formula  symmetry  case  functional  calculated band gap E<sub>g</sub> [eV]
TiAs<sub>2</sub>S<sub>6</sub>  Fdd2  fixed TiP<sub>2</sub>S<sub>6</sub> cell  GGA-PBE  1.20
Ge<sub>5</sub>SiN<sub>8</sub>  Pm  at 5 GPa  HSE06@PBE  3.87
CoAu2Cu  C2/m  at 12 GPa  GGA-PBE  0.00
InGaAl2O6  Cm, monoclinic  -  HSE06@PBE  3.86